[LDA] BiRb₃, film with its surfaces parallel to the (0001) planes, approximately 12 Å thick, with Cs on the outermost Rb sites (remark: doubtful: the gap is so narrow that the bands may be crossed or inverted): calculated smallest direct gap = 0.192 eV
[r2SCAN] ordered W₀.₅Mo₀.₅Se₁.₅Te₀.₅ (No. 12): orientationally averaged effective hole mass (harmonic average) = 1.088 m_e
[PBEsol+D3(BJ)] La₈O₄Se₇S (No. 1) (remark: doubtful: it includes the strain energy of another functional's geometry): ΔE_f = -2.6 eV per atom
[PET-MAD-S 1.6 (machine-learned potential)] VTi₄N₅ (No. 71) (remark: without LO-TO splitting): top zone-centre optical mode = 559 cm^-1
[PBEsol] BGaAlP3 (Imm2), (010) surface, 3.6 Å film: electron affinity χ = 4.0 eV
[PBE] ordered Cd₀.₂Zn₀.₈S (No. 119), (100)-oriented surface, film 5.9 angstroms in thickness: ionization energy = 5.8 eV
[WC] ε-InAu₃: average DOS within approximately ±0.2 eV of the Fermi level = 0.315 states/eV per atom
[PBE] ordered Sr₀.₂₅Ca₀.₇₅Mg₂ (No. 156): unit-cell parameter a = 6.322 Å, unit-cell parameter c = 10.07 Å